Crystal & Symmetry & System & Functional & Remark & Result \\
\hline
N-vacancy defect near the interface between Al$_2$O$_3$ and GaN(0001) & - & 0.9 Å into the GaN from its (000$\bar{1}$) nitrogen-face interface with Al$_2$O$_3$ (interface 2) & HISS & one site in one model; a metastable level in HSE06; a lower state of another sort isn't counted; the same calculation in HSE06 missed its lab check & ε(+3/+2) − E$_{VBM}$, GaN 1.19 eV \\
WSe$_2$ & - & PKA on the Se sublattice, 2H polytype, coordinated by 3 W, 150-atom supercell, T = 0 K, r2SCAN+rVV10 lattice parameters, recoil direction about 3° from [000$\bar{1}$] and 128° from the direction to a bonded neighbor, impact parameter 0.2 Å with the W atom 4.9 Å ahead, single trajectory at a recoil energy of 46.9 eV & HSE06 on r2SCAN geometries & not checked against measurements & excess potential energy ΔE$_{pot}$ over the pristine lattice at the trajectory's highest-energy snapshot 35.45 eV \\
polar orthorhombic (Pca21) Hf0.75Zr0.25O2 with Gd on 12.5% of the cation sites and compensating vacancies on 3.12% of the O sites & - & stress-free, one quasi-random Hf21Zr7Gd4O62 cell, uniform polarization reversal with oxygen crossing the cation planes, through Pbcm & r2SCAN+rVV10 & 4f levels left out & cell volume per cation at the saddle point 33.69 Å^3; theoretical VBM–CBM gap (at the transition state) 3.66 eV \\
gaseous S(NHMe)(NEtMe) & - & name: (ethylmethylamido)(methylamido)sulfur & ωB97M-V//ωB97X-D3(BJ) & not checked against measurements & IE_v 8.37 eV; adiabatic ionization potential 7.23 eV \\
gas-to-solid reaction forming one TiSi$_2$(s) from TiF$_4$(g) and 4 SiH$_3$CH$_3$(g), with 2 SiF$_2$(g), 4 H$_2$(g) and 4 CH$_4$(g) as by-products & - & - & ωB97M-V with measured sublimation enthalpies and rev-vdW-DF2's formation energy of the solid & this method missed its lab check & reaction enthalpy at 298 K -0.23 eV \\
F occupying the oxygen site in amorphous 2:1:2 In-Ga-Zn oxide & - & on O site, pre-defect bond distances to Ga/Zn/In = 1.80/1.96/2.10 Å & DD-PBE0 & a learned potential made the glass; not checked against measurements; one site in one model & Fermi level, counted upwards from the conduction band minimum, at which the ion takes two electrons and parts into a neutral O vacancy and a distant ion (charge +1) -0.08 eV \\
4H-SiC & P63mc & C on Si's site next to F on C's site, on the hexagonal site of Si and the quasi-cubic site of C, net spin 1 μB at charge 0 and 0 μB at charge -1 & r2SCAN & such values missed their lab check & E$_{rel}$ (q = 0, from the q = -1 geometry) 0.62 eV; Huang-Rhys parameter for charge state 0, from the relaxed geometry of charge state -1 9.6; ħω_eff, charge state q = 0, along the 0/-1 configuration coordinate 59 meV; E$_{rel}$ (q = -1, from the q = 0 geometry) 0.34 eV; Huang-Rhys parameter for charge state -1, from the relaxed geometry of charge state 0 6.3; ħω_eff, charge state q = -1, along the 0/-1 configuration coordinate 46 meV \\
fcc Rh Σ5 (001) twist grain boundary containing S & - & Rh substitutional site, 0.8 Å off the boundary plane, 1 solute/0.72 nm² & r2SCAN & this method missed its lab check & solute segregation energy, referenced to a substitutional site in bulk Rh (negative values favour segregation) -1.37 eV \\
(001)-oriented polar orthorhombic Hf$_{0.5}$Zr$_{0.5}$O$_2$ (space group Pca2_1) between short-circuited (110)-oriented molybdenum electrodes & - & 8 cation planes thick, ordered alloy, bcc Mo strained to fit the film, abrupt single-domain model, polarization counted from cubic fluorite, with W in place of all the outermost cations and 1 O added for each outermost cation at its top interface & r2SCAN+rVV10 & not checked against measurements; such voltages were far off in lab checks, mostly with the wrong sign & internal bias voltage at zero displacement field (top minus bottom electron barrier height) 0.55 V \\
amorphous mixed oxide of indium, gallium and zinc in the atomic proportions 1:2:1 & - & O atom (of a hydroxyl; neighbours Ga at 1.87 Å (which has 4 O), Zn at 2.10 Å (5 O); H at 0.985 Å; 0.98 Å from the defect) at interstitial H (charge +1; as a hydroxyl; nearest metals Ga at 2.4 Å, Ga at 2.8 Å, Ga at 2.8 Å, Zn at 2.8 Å and Ga at 2.9 Å), 1 eV broadening, energies calibrated against the measured ZnO peak & r2SCAN with a full core hole & not checked against measurements; a learned potential made the glass; includes a lasting rearrangement of the glass & X-ray absorption cross section at the single peak of the oxygen K edge 1.16 Mb \\
amorphous In-Ga-Zn oxide (In:Ga:Zn = 1:4:1) & - & O atom (bonded to 1 In, 2 Ga and 1 Zn; 3.35 Å from the defect) at an O vacancy (charge 0; the missing O was bonded to 2 Ga and 1 Zn; nearest metals Ga at 1.6 Å, Zn at 1.7 Å, Ga at 2.2 Å, Ga at 2.6 Å and In at 3.3 Å) & LAK on r2SCAN geometries & such values missed their lab check; a learned potential made the glass & ¹⁷O QCC (C_Q) -1.41 MHz \\
amorphous mixed oxide of indium, gallium and zinc in the atomic proportions 5:1:6 & - & Zn atom (bonded to 4 O at 1.92 to 2.10 Å), quenched structure 5, no defects & HSE06 on r2SCAN geometries & such values missed their lab check; a learned potential made the glass & ⁶⁷Zn quadrupole coupling constant (C_Q) -25.8 MHz \\